{"compound": "orthorhombic cobalt monophosphide", "method": "PBEsol", "formation energy per atom [eV per atom]": -0.71, "expt.": "formation enthalpy -35 kcal/mol (298 K)"}
{"compound": "Ni3PtSi4", "space_group": "R3, no. 146", "method": "r²SCAN", "remark": "doubtful: it includes the strain energy of another functional's geometry", "formation energy per atom [eV per atom]": -0.30}
{"compound": "GaInAsSb", "space_group": "R3m", "method": "PBE", "formation energy per atom [eV per atom]": -0.13}
{"compound": "Au3In3N2Bi2", "space_group": "P4mm, no. 99", "method": "PBEsol", "formation energy per atom [eV per atom]": 0.46}
{"compound": "TiSnPb2O6", "space_group": "P4mm, no. 99", "method": "PBE+rVV10L", "remark": "doubtful: it includes the strain energy of another functional's geometry", "formation energy per atom [eV per atom]": -1.97}
{"compound": "Zr2HfSiO8", "space_group": "Pm, no. 6", "method": "r²SCAN", "formation energy per atom [eV per atom]": -3.45}
{"compound": "V4ZnCdO8", "space_group": "F-43m, no. 216", "method": "LDA", "formation energy per atom [eV per atom]": -2.30}
{"compound": "Pb4Sb2S5Te2", "space_group": "R-3m, no. 166", "method": "LDA", "remark": "doubtful: it includes the strain energy of another functional's geometry", "formation energy per atom [eV per atom]": -0.45}